Q: What does LAK on r2SCAN geometries give for an O atom (bonded to 2 In and 1 Ga; 3.67 Å from the defect) at an O vacancy (charge +2; the missing O was bonded to 1 In and 3 Zn; nearest metals Zn at 1.9 Å, Zn at 2.1 Å, In at 2.6 Å, Zn at 2.9 Å and Ga at 3.3 Å) in a-InGaZnO₄ (cooling rate 270 K/ps) (remark: such values missed their lab check; a learned potential made the glass; includes a lasting rearrangement of the glass)?
A: The C_Q(¹⁷O) is 4.04 MHz.